Computed values

crystal; case; method; remark; result
B + F system (two neutral atoms in free space); lowest electronic state found, relative to the separated-atom limit; scalar-relativistic Hartree-Fock; not checked against measurements; "interaction energy at a separation of 0.6 Å 71.28 eV; interaction energy at a separation of 0.7 Å 33.04 eV; interaction energy at a separation of 0.8 Å 12.82 eV; interaction energy at a separation of 0.9 Å 2.376 eV; interaction energy at a separation of 1 Å -2.788 eV; interaction energy at a separation of 1.1 Å -5.102 eV"
m-HfO2; Vac_O–H_i complex, charge -1, at a 4-fold site of O, C1 symmetry, atom: the defect's H, with 3 Hf and 3 O as neighbours; r2SCAN meta-GGA; -; "largest principal self-force constant with all other atoms frozen 8.08 eV/Å²; self-force constant along the middle principal axis with the rest of the lattice frozen 4.58 eV/Å²; minimum principal value of the onsite force-constant tensor Φ_ii (all other atoms clamped) 2.16 eV/Å²; harmonic ZPE(H) − ZPE(D) 60 meV"